chalcopyrite magnesium germanium arsenide, H_i center | r2SCAN with HSE06 band edges | (+1/-1) charge transition level above the VBM 1.04 eV | (+1/-1) charge transition level below the CBM 0.47 eV